DFT (r2SCAN) predicts that Ru5Ta2SiB2 (No. 127) has an interband contribution to ε2 at 3 eV of 21 and an interband contribution to ε2 at 5 eV of 15.
DFT (r2SCAN) predicts that ordered PtGe0.5Si0.5 (No. 11) has a density of states at the Fermi level of 0.23 per eV per atom.
r2SCAN+U gives FeNi2GeO6 (No. 1) a highest spin moment in any atom-centred sphere of 3.91 μB.
r2SCAN+rVV10 predicts that BiEuCs (No. 129) has a stiffness coefficient c11 of 29.1 GPa, a stiffness coefficient c12 of 6.4 GPa, a stiffness coefficient c13 of 12.2 GPa, a stiffness coefficient c33 of 26.8 GPa, a stiffness coefficient c44 of 3.9 GPa and a stiffness coefficient c66 of 11.9 GPa.